gaseous Ga(C2H5)3 | r²SCAN+rVV10 | dimerisation energy (per dimer, negative if bound): -0.43 eV
(110) surface of molybdenum with a 2×1 superstructure of oxygen in threefold hollows at half-monolayer coverage, Ti atom (bonded to 4 Cl, and to 2 O of the surface) of intact adsorbed TiCl4, θ = 0.89 nm⁻² | r²SCAN ΔSCF on r²SCAN+rVV10 geometries (remark: its lab check passed, but had no case like this; partly dissociated, with a bond stretched by over 18%; its calibration, in a metal, may not carry over; at best metastable, as a reacted form is lower; less sure for a transition metal in a compound) | core-level Ti 2p3/2 binding energy (from the Fermi level, calibrated to one measured line): 455.83 eV
F adatoms on the Al-terminated (110) surface of γ-TiAl, in-plane cell area 1.37 nm² | RPBE//rev-vdW-DF2 (remark: not checked against measurements; the surface itself rearranges; lies above a mixture of thinner and denser layers in rev-vdW-DF2) | mean formation energy per adsorbate (6.6 per nm², against F2(g)): -4.08 eV | mean formation energy per adsorbate (8.8 per nm², against F2(g)): -4.00 eV | mean formation energy per adsorbate (13.1 per nm², against F2(g)): -4.05 eV | mean formation energy per adsorbate (15.3 per nm², against F2(g)): -4.02 eV | mean formation energy per adsorbate (17.5 per nm², against F2(g)): -4.04 eV
CH3N(CH3)CHC(CH2)O* → CH3N(CH2)CHC(CH2)O* + H* on Cu(111) | optB88-vdW//rev-vdW-DF2 (remark: the same calculation in rev-vdW-DF2 missed its lab check) | activation barrier from the adsorbed reactant: 0.84 eV
Hf0.5Zr0.5O2:Al,P (9.38 and 9.38 cat%, respectively) in the monoclinic P21/c phase, zero stress, one Hf13Zr13Al3P3O64 special quasirandom structure (SQS) | DFT (LDA) (remark: not checked against measurements) | mean optical permittivity: 4.79
amorphous SiO2 film surface with an areal OH density of 4.1/nm², pentakis(dimethylamido)tantalum adsorbed on a full inhibitor layer of (dimethylamino)trimethylsilane (bound by SiMe3(NMe2) + H* → SiC3H9* + C2H7N; 2.8 per nm²), A = 1.45 nm² per cell | transition-state theory on ωB97M-V//r²SCAN+rVV10 (remark: not checked against measurements; one patch of a glass that a learned potential made; the slab has a lower form; with estimated vibrations) | log10 of the rate constant of molecular desorption in s⁻¹ (150 °C): 11.9
bare 4H-SiC(11-20), surface Si atom (bonded to 3 C; 0.3 Å below the surface's top heavy atom; one of 8 alike) | PBEsol ΔSCF on r²SCAN+rVV10 geometries | core-level Si 2p3/2 binding energy (from the vacuum level, calibrated to one measured line): 105.33 eV | core-level Si 2p3/2 binding-energy shift (relative to the substrate's own line): -0.23 eV
anion dissociation (LaCl2Br⁻ → LaCl2⁻ + Br, gas phase) | ωB97M-V//ωB97X-D3(BJ) (remark: not checked against measurements) | dissociation energy at 0 K: 4.81 eV
aqueous cleavage of the Si-N bond of Si(NH2)2-NH in the ring Si(NH2)2NH(SiH2NH) (a cluster model of silicon nitride) by HF with H3O⁺, associative reaction path, 1 M etchant as a preformed complex, 3 added explicit waters | ωB97M-V/SMD//B3LYP-D4 (remark: this method missed its lab check; in ωB97M-V/SMD it lies below a neighboring minimum, so is no barrier from that side) | Gibbs energy of the second transition state relative to the separated reactants (H transfer, 25 °C): -66.9 kJ/mol
bare Ru(0001), H2 adsorbed on a full inhibitor layer of (dimethylamino)trimethylsilane (bound by SiMe3(NMe2) → SiC5H14N* + ½ H2; 1.9 per nm²), 1.57 nm² cell | optB88-vdW//r²SCAN+rVV10 (remark: r2SCAN+rVV10 missed its lab check on layers' densities and losses; includes a rearrangement of the surface; the adsorbed molecule has a nearly broken bond) | molecular adsorption energy (negative if bound): -0.16 eV
nitrided SiO2/4H-SiC (polar faces), O vacancy (charge +2; 0.9 Å into the amorphous SiO2 from the interface at the Si face (0001) of 4H-SiC; nearest its centre are Si at 2.0 Å, Si at 2.3 Å and O at 2.6 Å) in a stack | PBEsol on HSE06 geometries (remark: atoms' shifts narrowly missed their lab check; one small model of the interface) | initial-state Si 2p binding-energy shift caused by the defect (one atom 2.0 Å from the defect's centre): 1.60 eV | initial-state Si 2p binding-energy shift caused by the defect (one atom 2.3 Å from the defect's centre): 2.23 eV | initial-state O 1s binding-energy shift caused by the defect (one atom 2.6 Å from the defect's centre): 2.15 eV | initial-state O 1s binding-energy shift caused by the defect (one atom 2.7 Å from the defect's centre): 2.00 eV | initial-state C 1s binding-energy shift caused by the defect (mean over 2 atoms 2.8 Å from the defect's centre): 1.55 eV | initial-state N 1s binding-energy shift caused by the defect (one atom 2.8 Å from the defect's centre): 2.05 eV
conversion of Al(N(CH3)2)* + H* to Al* + HN(CH3)2* over RhAl(110) (Al/Rh-terminated) | rev-vdW-DF2 (remark: this method puts whole depositions too far uphill) | reaction energy (each species adsorbed separately): 0.73 eV
W (110), bare, reaction MoCp2H2 → MoH(C5H5)2* + H* (MoCp2H2 = bis(cyclopentadienyl)dihydridomolybdenum), supercell area 1.13 nm², p_gas = 10 Pa | transition-state theory on r²SCAN+rVV10 (remark: this method missed its lab check on sticking probabilities; assumes that the H is carried off; the adsorbed molecule has a nearly broken bond) | log10 of the net rate per site in s⁻¹, ignoring competing reactions (150 °C): 4.2 | log10 of the net rate per site in s⁻¹, ignoring competing reactions (250 °C): 4.2 | log10 of the net rate per site in s⁻¹, ignoring competing reactions (350 °C): 4.1 | log10 of the net rate per site in s⁻¹, ignoring competing reactions (450 °C): 4.1
a Ga dangling bond (backed by two As and one O) near the interface of Al2O3 on Ga-terminated GaAs(001), 0.7 Å into the GaAs from interface 1, the upper cation-terminated (001) face of GaAs against Al2O3, Fermi level at the VBM of GaAs, against H2 molecules | DFT (r2SCAN) (remark: one site in one model; not checked against measurements) | formation energy from the H-passivated site (charge +1): 0.07 eV | formation energy from the H-passivated site (charge 0): 0.85 eV | formation energy from the H-passivated site (charge -1): 1.76 eV
AlN(0001) with three NH2 and one NH3 per four surface Al atoms, tricarbonyl(cycloheptatriene)molybdenum adsorbed, A = 1.00 nm² per cell | transition-state theory on optB88-vdW//r²SCAN+rVV10 (remark: not checked against measurements; the polar slab has an unscreened field) | Arrhenius activation energy of molecular desorption (250 °C): 0.71 eV | log10 of the rate constant of molecular desorption in s⁻¹ (150 °C): 9.2 | log10 of the rate constant of molecular desorption in s⁻¹ (250 °C): 10.9 | log10 of the rate constant of molecular desorption in s⁻¹ (350 °C): 12.0 | log10 of the rate constant of molecular desorption in s⁻¹ (450 °C): 12.7
Zr(cyclo[CCHCHCHCH])(N(CH3)2)3 adsorbed on Si-terminated ZrSi2(021) (axes c < a < b) | rev-vdW-DF2 (remark: some starts fell apart, so it may be short-lived) | longest C-N bond length within the adsorbate: 1.48 Å | longest Zr-C bond length within the adsorbate: 2.72 Å | longest C-C bond length within the adsorbate: 1.44 Å